According to RPBE//rev-vdW-DF2, the dissociation of adsorbed HCHO into adsorbed HCO and H on N(CH3)2-precovered Mo(110) (4.5 N(CH3)2 per nm²) (1.12 nm² cell) (remark: not checked against measurements; the layer rearranges into a higher form than its reference, and a lower one may exist) has an energy change of the surface reaction, each species adsorbed on its own of -0.41 eV.